Simulation summary

Formula & Case & Functional & Remark & Trap level Et(+1/-1) referenced to EV of orthorhombic Hf0.5Zr0.5O2 [eV] \\
\hline
interstitial H near the interface of orthorhombic Hf0.5Zr0.5O2(100) on amorphous Al2O3 & 6.4 Å into the orthorhombic Hf0.5Zr0.5O2 from interface 1, bonded to 1 O at charge +1, bonded to 1 Hf + 2 Zr at charge -1 & DFT-r2SCAN & one site in one model; the same calculation in HSE06 missed its lab check & 3.07 \\